DFT results

We ran B1WC on tetragonal FeCuI₄ (space group No. 82) (remark: not the ground state) and found that its magnetic moment per atom is 0.83 μB/atom.

When Cu2Sb-type manganese aluminum germanide (+2% uniaxial strain along [001]) is calculated with DFT-PBEsol, the magnetic moment per atom is 0.64 μB/atom. Experimentally, unstrained MnAlGe (Cu2Sb type, P4/nmm) has a saturation moment per atom of 0.567 μB (spontaneous moment).

We ran N12-SX on NiSnF6 (space group R-3) and found that its magnetic moment per atom is 0.25 μB/atom.

When monoclinic Pt₂Co₃Al (space group No. 10) (on the lattice of FeCo3Pt2) is calculated with BLYP+SOC, the magnetic moment per atom is 0.61 μB/atom.

When Cu3Au-type Mn₃Ge (+2.4% uniaxial strain along [001]) is calculated with DFT-r2SCAN, the magnetic moment per atom is 2.35 μB/atom. In experiments on unstrained Mn3Ge (D0_22, I4/mmm), the saturation moment per atom is 0.23 μB (298 K, composition Mn3.4Ge).

We ran DFT-PBEsol on orthorhombic CuCe₂O₄ (space group No. 64) and found that its magnetic moment per atom is 0.21 μB/atom.

When monoclinic VMg₃O₄ (space group No. 13) (-3.6% biaxial strain in the (100) plane, other dimensions held) is calculated with r2SCAN0, the magnetic moment per atom is 0.00 μB/atom.

We ran PBEsol+SOC on VInO3 (space group R-3) and found that its magnetic moment per atom is 0.40 μB/atom.

We ran DFT-HSE06 on rhombohedral potassium hexafluoroosmate(V) (space group No. 148) and found that its magnetic moment per atom is 0.38 μB/atom.

We ran DFT (LDA) on cubic InFe₂Ge (space group No. 225) (remark: not the ground state) and found that its magnetic moment per atom is 0.00 μB/atom.

We ran SCAN on rhombohedral vanadium(III) chloride (space group No. 167) and found that its magnetic moment per atom is 0.50 μB/atom.

We ran DFT-r2SCAN on A15 iron (-1.2% biaxial strain in the (001) plane) and found that its magnetic moment per atom is 2.66 μB/atom. Experiment gives unstrained Fe (Im-3m) a saturation moment per atom of 2.22 μB (ground state).

We ran r2SCAN+rVV10 on tetragonal Fe₂La₂O₃S₂ (space group No. 139) and found that its magnetic moment per atom is 0.89 μB/atom.

We ran HISS on NaBVO4 (space group I-4) and found that its magnetic moment per atom is 0.14 μB/atom.

When Sr2MnO3 (space group Immm) (+1% uniaxial strain along [010]) is calculated with MS1, the magnetic moment per atom is 0.55 μB/atom.

When trigonal CrAg₂O₂ (space group No. 164) is calculated with r2SCAN+rVV10, the magnetic moment per atom is 0.55 μB/atom.